DFT results

Task: estimate the r²SCAN result for PtLuAs [P63/mmc].
Answer: nearest neighbours (Pt–As) 2.47 Å, nearest neighbours (Lu–Pt) 2.96 Å and nearest neighbours (Lu–As) 2.98 Å

Task: estimate the r²SCAN result for FeHf6Te2 [P-62m].
Answer: nearest neighbours (Hf–Fe) 2.57 Å and nearest neighbours (Hf–Te) 2.95 Å

Q: What does r²SCAN give for CuFe3Sb12 [R-3]?
A: The nearest neighbours (Fe–Sb) is 2.53 Å and the nearest neighbours (Cu–Sb) is 2.65 Å.

Q: What does r²SCAN give for CaIrInSn [C2/m]?
A: The nearest neighbours (Ir–Sn) is 2.70 Å, the nearest neighbours (Ir–In) is 2.77 Å and the nearest neighbours (Ca–Ir) is 3.00 Å.